First-principles data

Within DFT-PBEsol, a neutral Ir-on-Al antisite (Ir_Al) in Al₂RhIrFe₂Ti₂ in P-4m2, No. 115 (32-atom cell, from the pure elements) (remark: doubtful) is found to have a formation energy of 2.89 eV.
A neutral In vacancy (site 1 of 3) in ScIn6GaN8 in C2/m (32-atom cell, from the pure elements) was studied in DFT-PBEsol, where its formation energy equals 4.54 eV.
Within DFT-r2SCAN, a neutral La vacancy in LaLuAl2O6 in Imm2 (40-atom cell, from the pure elements) is found to have a formation energy of 13.86 eV.
A neutral Si-on-Te antisite in a sheet of Si2Te3 (30-atom cell, Si-rich) was studied in r²SCAN+SOC (remark: doubtful: it includes the strain energy of another functional's geometry), where its formation energy equals 1.65 eV.
A neutral Sc-on-Nb antisite (Sc_Nb) in NbScSi in I4/mmm, No. 139 (30-atom cell, from the pure elements) was studied in DFT-HSE06 (remark: doubtful: it includes the strain energy of another functional's geometry), where its formation energy equals 0.24 eV.
Within DFT-HSE06, a neutral N-on-Al antisite (N_Al) (site 1 of 4) in Al₄GaN₅ in Cm, No. 8 (50-atom cell, from the pure elements) is found to have a formation energy of 10.73 eV.
A neutral Ag-on-Cu antisite (Ag_Cu) in Cu₂AgAu in Pmmm, No. 47 (32-atom cell, from the pure elements) was studied in r²SCAN+SOC (remark: doubtful: it includes the strain energy of another functional's geometry), where its formation energy equals 0.10 eV.
Within DFT-PBEsol, a neutral N vacancy (site 4 of 6) in W2MoAl3N6 in P3m1 (48-atom cell, from the pure elements) is found to have a formation energy of 2.19 eV.
Within BEEF-vdW, a neutral O interstitial (Oᵢ) in Au₃Pd in Pmm2, No. 25 (32-atom cell, Au-rich) (remark: doubtful: it includes the strain energy of another functional's geometry) is found to have a formation energy of 2.04 eV.
A neutral O interstitial (Oᵢ) in C15 Al₂Yb (24-atom cell, Yb-rich) was studied in optB86b-vdW (remark: doubtful: it includes the strain energy of another functional's geometry), where its formation energy equals -4.31 eV.
A neutral Sb vacancy (V_Sb) (site 3 of 7) in Ga₅In₂Sb₇ in P1, No. 1 (28-atom cell, from the pure elements) was studied in r²SCAN+D3(BJ), where its formation energy equals 2.54 eV.
A neutral Ge vacancy (V_Ge) in Ni₅GeAs in P4/mmm, No. 123 (28-atom cell, from the pure elements) was studied in DFT-HSE06 (remark: doubtful: it includes the strain energy of another functional's geometry), where its formation energy equals 2.79 eV.
Within DFT-r2SCAN, a neutral O vacancy (V_O) (site 1 of 4) in WSn₃Cd₃O₁₂ in R3, No. 146 (38-atom cell, from the pure elements) is found to have a formation energy of 2.91 eV.
A neutral Al vacancy (V_Al) (next to 2 As and 2 P) in Al₂B₄PAs₅ in Cm, No. 8 (36-atom cell, from the pure elements) was studied in DFT (LDA) (remark: doubtful: it includes the strain energy of another functional's geometry), where its formation energy equals 1.48 eV.
A neutral C vacancy (next to 6 Ti) in Ti7TaC4 in R3m (24-atom cell, from the pure elements) was studied in DFT-r2SCAN, where its formation energy equals 3.23 eV.
Within SevenNet-l3i5 (machine-learned potential), a neutral Sc-on-Y antisite (Sc_Y) in Rh₃Sc₂Y in P4/mmm, No. 123 (24-atom cell, from the pure elements) is found to have a formation energy of -0.29 eV.
Within DFT (LDA), a neutral Al vacancy (V_Al) in Al₂In₃As₅ in C2/m, No. 12 (30-atom cell, from the pure elements) (remark: doubtful: it includes the strain energy of another functional's geometry) is found to have a formation energy of 1.99 eV.
Within vdW-DF3-opt1, a neutral Cu interstitial (Cuᵢ) in VMoS₃Se in Pmm2, No. 25 (24-atom cell, from the pure elements) (remark: doubtful: it includes the strain energy of another functional's geometry) is found to have a formation energy of -0.43 eV.
Within DFT-r2SCAN, a neutral Ge vacancy (site 2 of 3) in Si2CGe in Pmm2 (48-atom cell, from the pure elements) is found to have a formation energy of -0.53 eV.
Within DFT-PBEsol, a neutral Zn vacancy (V_Zn) (9-fold site) in Al₂Zn₁₃ in R-3m, No. 166 (30-atom cell, Zn-rich) (remark: doubtful: the cells may differ in a second way, such as a distortion that only some of them made, so their differences needn't come from the stated change) is found to have a formation energy of 0.52 eV.
Within TM, a neutral Ni-on-Pt antisite (Ni_Pt) in Ni₄PtFe₃ in I4/mmm, No. 139 (32-atom cell, from the pure elements) (remark: doubtful: it includes the strain energy of another functional's geometry) is found to have a formation energy of 0.53 eV.
Within r²SCAN+D3(BJ), a neutral Se vacancy (V_Se) in NbNa₃Se₄ in I-43m, No. 217 (32-atom cell, from the pure elements) (remark: doubtful: it includes the strain energy of another functional's geometry) is found to have a formation energy of 3.79 eV.
Within SevenNet-l3i5 (machine-learned potential), a neutral As vacancy (V_As) (8-fold site) in Zn₄RbAs₃ in P4/mmm, No. 123 (32-atom cell, from the pure elements) is found to have a formation energy of 1.08 eV.
Within DFT-HSE06, a neutral Pd-on-Te antisite in TaPd6Te in P4/mmm (32-atom cell, from the pure elements) (remark: doubtful: it includes the strain energy of another functional's geometry) is found to have a formation energy of 0.52 eV.
A neutral Pd vacancy (V_Pd) (site 1 of 4) in Zn₂Pd₉Ta in P4/mmm, No. 123 (48-atom cell, from the pure elements) was studied in r²SCAN+SOC (remark: doubtful: it includes the strain energy of another functional's geometry), where its formation energy equals 1.79 eV.
A neutral native In interstitial (Inᵢ) in In₃CuAg₁₂ in P4/mmm, No. 123 (32-atom cell, from the pure elements) was studied in DFT-HSE06 (remark: doubtful: it includes the strain energy of another functional's geometry), where its formation energy equals 3.40 eV.
A neutral N vacancy (V_N) in TaSrNO₂ in I4cm, No. 108 (40-atom cell, from the pure elements) was studied in DFT-r2SCAN, where its formation energy equals 3.73 eV.
Within PET-MAD-S 1.6 (machine-learned potential), a neutral Ti vacancy (V_Ti) (next to 8 Ti and 6 W) in WTi in Pmmn, No. 59 (32-atom cell, Ti-rich) is found to have a formation energy of 2.75 eV.
A neutral Si-on-Mo antisite (Si_Mo) in MoW₂SiC₄ in P3m1, No. 156 (32-atom cell, from the pure elements) was studied in DFT (LDA) (remark: doubtful: it includes the strain energy of another functional's geometry), where its formation energy equals -0.27 eV.
A neutral H interstitial (Hᵢ) in Al₄RhLa₂Ge₂ in C2/m, No. 12 (36-atom cell, from the pure elements) was studied in DFT-PBEsol, where its formation energy equals -0.70 eV.
Within SevenNet-0 (machine-learned potential), a neutral Ga interstitial in In2GaAl5N8 in Cm (32-atom cell, from the pure elements) is found to have a formation energy of 5.80 eV.
A neutral native Ca interstitial (Caᵢ) in Pt₇HfCa₂P₃ in I-4m2, No. 119 (26-atom cell, from the pure elements) was studied in DFT-PBEsol, where its formation energy equals 0.78 eV.